TiRu3Al2, (010) film, about 13 Å thick ({110} on the underlying cubic axes), with Ga for the outermost Al / r²SCAN / WF 4.68 eV
Hf2Ti2Se7Te (space group Pm) / r²SCAN+D3(BJ) / electronic density of states near the Fermi level (within about 0.4 eV) 0.275 states/eV per atom
rhombohedral SrZrPI(11$\bar{2}$0) slab (space group R3m), 4.0 Å film / HSE / electron affinity 2.50 eV
orthorhombic AuAlS$_{2}$ (space group Ibam) / vdW-DF2 / formation energy per atom -0.95 eV/atom
FeCoGe4 (space group Cmmm) / optB88-vdW / electronic density of states near the Fermi level (within about 0.4 eV) 0.468 states/eV per atom / spin polarization around the Fermi energy 15.27 % / highest spin magnetic moment among all atomic sites 0.402 μB
orthorhombic Ta$_{3}$NbPt$_{12}$ (space group Fmm2) / PET-OMat-S (machine-learned potential) / G$_{Hill}$ 95.92 GPa / Hill-averaged Young's modulus 255.5 GPa / highest Gamma-point phonon wavenumber of the calculated cell 190.8 cm^-1 / E$_{mix}$ (ref. TaPt$_{3}$ and NbPt$_{3}$, both Pmmn) -0.426 meV/atom / Poisson's ratio (Hill) 0.332 / longitudinal sound velocity v$_{l}$ (polycrystalline) 4.429 km/s
tetragonal UFe₂P₂ (space group I4/mmm), Co incorporated on the Fe sublattice (Co_{Fe}), 1 out of 10 / r²SCAN (remark: doubtful) / substitutional energy -0.39 eV
tetragonal LaTa$_{2}$Ir$_{2}$ (space group I4/mmm), Mn substitutional on Ir, 1 in 10 / GAM / electronic density of states near the Fermi level (within about 0.4 eV) 0.697 states/eV per atom
monoclinic PdAuSn$_{6}$Sb$_{2}$(100) slab (space group C2), 11.6 Å film / HSE / electronic density of states near the Fermi level (within about 0.2 eV) 0.340 states/eV per atom
andalusite (Al$_{2}$SiO$_{5}$), Cu substitutional on Si, 1 in 4 / GGA-PBEsol / theoretical maximum gap around the Fermi energy 3.759 eV / theoretical energy gap between occupied and unoccupied states 0.296 eV [expt.: undoped Al2SiO5 (andalusite, Pnnm): band gap 9.2 eV (300 K, normal-incidence specular reflectance)]
orthorhombic CdHgS$_{2}$(100) slab (space group Pna2$_{1}$), 10.8 Å film / sX-LDA / theoretical E$_{g}$ 1.59 eV
trigonal UCu$_{2}$As$_{2}$ (space group P$\bar{3}$m1), Ag substitutional on Cu, 1 in 12 / GGA-PBEsol / a-axis length 4.020 angstrom / c-axis lattice parameter 6.493 angstrom / average of the 4 shortest interatomic distances from the doping site 2.547 angstrom / volume change per atom 1.284 %